CsIrTe2 in P-3m1, trigonal | optB86b-vdW | lowest optical phonon at the zone centre (negative if imaginary) 51.17 cm⁻¹
Ba4As2HBr in R-3m, rhombohedral, +3% isotropic strain within the (0001) plane | r²SCAN+D4 | lowest optical phonon at the zone centre (negative if imaginary) 38.80 cm⁻¹ | mean electronic relative permittivity 5.900 | long-wavelength refractive index (mean over directions) 2.429
Zr2TiRh3 in P4/mmm | DFT (PBEsol) | lowest optical phonon at the zone centre (negative if imaginary) 68.27 cm⁻¹
GaAl3BAs5 in R3m, rhombohedral, -2.25% isotropic strain within the (0001) plane | r2SCAN meta-GGA | lowest optical phonon at the zone centre (negative if imaginary) 51.17 cm⁻¹
In4As3Sb in P3m1, trigonal | r2SCAN meta-GGA (remark: metallic, and in good metals electrons carry most of the heat; the lattice part leaves out scattering by electrons, so may be too high) | lowest optical phonon at the zone centre (negative if imaginary) 31.04 cm⁻¹ | mean lattice thermal conductivity at 300 K 12.76 W/(m K) | lattice thermal conductivity across the c axis at 300 K 13.36 W/(m K) | mean lattice thermal conductivity at 300 K with a single isotope of each element 12.79 W/(m K)
In2Al2P3Sb in R3m, rhombohedral, -1% isotropic strain within the (11-20) plane | HSE06 hybrid DFT | lowest optical phonon at the zone centre (negative if imaginary) 44.33 cm⁻¹
ScPtAg in I4mm, tetragonal | PET-OMat-S (machine-learned potential) | lowest optical phonon at the zone centre (negative if imaginary) 99.13 cm⁻¹
BaAu2P4 in Fddd, orthorhombic | HISS | lowest optical phonon at the zone centre (negative if imaginary) 22.40 cm⁻¹
carborundum in Pmm2, orthorhombic | DFT (PBEsol) | lowest optical phonon at the zone centre (negative if imaginary) 216.5 cm⁻¹ | mean lattice thermal conductivity at 300 K 157.2 W/(m K) | mean lattice thermal conductivity at 300 K with a single isotope of each element 167.9 W/(m K) [observed: SiC (hexagonal (4H/6H)): thermal conductivity 500 W/(m K)]
tristrontium dibismuthide in P-3m1, trigonal | r2SCAN meta-GGA | lowest optical phonon at the zone centre (negative if imaginary) 55.95 cm⁻¹
Ba4SeS2Te in Pmmm, orthorhombic | PET-MAD-S 1.6 (machine-learned potential) | lowest optical phonon at the zone centre (negative if imaginary) 46.81 cm⁻¹
HfPdGa2 in P4/mmm, tetragonal | r2SCAN meta-GGA | lowest optical phonon at the zone centre (negative if imaginary) 97.59 cm⁻¹ | resistivity from phonons at 300 K (in the basal plane) 18.85 μΩ cm | resistivity from phonons at 300 K (along c) 23.00 μΩ cm | electron-phonon coupling constant λ 0.546 | electrons' mean free path at 300 K 5.805 nm
In3GaO6 in Cmc21, orthorhombic, P = 12 GPa | r2SCAN meta-GGA | lowest optical phonon at the zone centre (negative if imaginary) 79.31 cm⁻¹ | mean electronic relative permittivity 4.297 | long-wavelength refractive index (mean over directions) 2.073
Ca4SnP in P4/mmm, tetragonal | DFT (PBEsol) | lowest optical phonon at the zone centre (negative if imaginary) 89.40 cm⁻¹ | resistivity from phonons at 300 K (in the basal plane) 39.83 μΩ cm | resistivity from phonons at 300 K (along c) 27.72 μΩ cm | electron-phonon coupling constant λ 0.164 | electrons' mean free path at 300 K 10.38 nm
SrCdAsI in R-3m, rhombohedral, +1% isotropic strain within the (0001) plane | rVV10 | lowest optical phonon at the zone centre (negative if imaginary) 26.42 cm⁻¹
LiZnPO4 in I-4, -1% uniaxial strain along [100] | DFT (PBEsol) | lowest optical phonon at the zone centre (negative if imaginary) 164.9 cm⁻¹ | mean electronic relative permittivity 2.753 | long-wavelength refractive index (mean over directions) 1.659